Calculations on V$_3$Mg$_2$S$_5$ [P$\bar{3}$m1] with r²SCAN yield a density of 3.62 g/cm³, an energy above competing phases of 30 meV/atom and a cohesive energy of 4.65 eV/atom.
With r²SCAN, we obtain for Nb$_5$Si$_2$ [P2$_1$/m] a density of 7.35 g/cm³, an energy above competing phases of 4 meV/atom, a cohesive energy of 6.49 eV/atom and a states at Fermi level of 0.46 per eV per atom.
With r2SCAN+rVV10, we obtain for ScTi4P5 [P63/mmc] a density of 4.04 g/cm³, an energy above competing phases of 47 meV/atom, a cohesive energy of 5.52 eV/atom and a states at Fermi level of 0.44 per eV per atom.
With r²SCAN, we obtain for CuAlSn2As4 [I-4] a density of 5.25 g/cm³ and an energy above competing phases of 3 meV/atom.
Calculations on Ge$_2$MoO$_7$ [P2$_1$/c] with r2SCAN+rVV10 yield a density of 5.71 g/cm³, an energy above competing phases of 39 meV/atom and a cohesive energy of 5.35 eV/atom.
With r2SCAN+rVV10, we obtain for NbTi$_3$P$_5$ [P2$_1$/m] a density of 4.59 g/cm³, an energy above competing phases of 56 meV/atom, a cohesive energy of 5.46 eV/atom and a states at Fermi level of 0.53 per eV per atom.
With r²SCAN, we obtain for GaAg$_3$I$_4$ [Cmcm] a density of 5.44 g/cm³, an energy above competing phases of 60 meV/atom and a cohesive energy of 2.39 eV/atom.
With r2SCAN+rVV10, we obtain for lithium calcium hexafluoroaluminate (LiCaAlF$_6$) [P$\bar{3}$1c] a density of 3.04 g/cm³, an energy above competing phases of -16 meV/atom and a cohesive energy of 5.33 eV/atom. Experiment gives it a density of 2.94 g/cm³ (colquiriite, measured specific gravity).